Computed values

LAK on r2SCAN geometries run on amorphous form of Ga2O3, O atom (bonded to 3 Ga at 1.84 to 1.92 Å) (the 2nd highest in coupling of 3 such), melt-quench model no. 4, without defects (remark: such values missed their lab check; a learned potential made the glass) finished: nuclear quadrupole coupling constant C_Q of ¹⁷O = 3.82 MHz
r2SCAN + a Boltzmann size-effect model run on Ni3Sn-type Rh3Mo, grain-boundary-free, perfectly rough surfaces (p = 0), orientationally averaged (remark: not checked against measurements; its bulk resistivity comes from a calculation that missed its lab check) finished: ρ_film (5 nm, 295 K) = 30.0 uOhm cm, ρ_film (10 nm, 295 K) = 24.9 uOhm cm, ρ_film (20 nm, 295 K) = 22.2 uOhm cm, ρ_film (50 nm, 295 K) = 20.6 uOhm cm
DFT (r2SCAN) run on additional boron atom in the amorphous TaN matrix, seeded in the largest open-volume sites and relaxed, site-averaged (remark: not checked against measurements; a learned potential made the glass) finished: formation energy with μ_B = E(bulk B) = 0.53 eV
r2SCAN+rVV10 run on polar orthorhombic ZrO2 (space group 29) with cation-site Y at 6.25% and compensating O vacancies on 1.56% of the O sublattice, biaxially strained (+2%) (001) film, single Zr30Y2O63 SQS, coherent polarization reversal, O-crossing path through Pbcm (cation planes traversed) finished: volume per cation at the transition state = 34.09 Å³, computed band-gap energy (at the transition state) = 3.4 eV
HSE06-D3//r2SCAN+rVV10 run on AlMe2Cl adsorbed on chlorinated rutile TiO2(110), with 2.6 terminal Cl and 2.6 bridging Cl per nm², associative (non-dissociative) adsorption at 0.87 nm⁻² (remark: not checked against measurements; depends on the slab's thickness; at best metastable, as a reacted form is lower in r2SCAN+rVV10) finished: adsorption energy with respect to 1/2 (AlMe2Cl)2(g) = -1.14 eV
r2SCAN+rVV10 run on clean p(2×2)-reconstructed Si0.5Ge0.5(100) surface with asymmetric dimers, PCl3 adsorbed, in-plane cell area 1.22 nm² (remark: not checked against measurements; one random arrangement of the alloy) finished: molecular ΔE_ads (negative for binding) = -1.12 eV
scalar-relativistic r2SCAN run on P + Ni system (two neutral atoms in free space), lowest state identified, spin-unrestricted SCF finished: S² expectation value at an internuclear distance of 0.2 Å = 0.75, S² expectation value at an internuclear distance of 0.25 Å = 0.76, S² expectation value at an internuclear distance of 0.3 Å = 0.76, S² expectation value at an internuclear distance of 0.35 Å = 1.53, S² expectation value at an internuclear distance of 0.4 Å = 0.75, S² expectation value at an internuclear distance of 0.45 Å = 0.75
DFT (PBEsol) run on Σ19 (532)[-111] symmetrical tilt grain boundary in body-centered cubic niobium (remark: the same calculation in r2SCAN missed its lab check; may depend on the cell's size) finished: EGB = 0.879 J/m²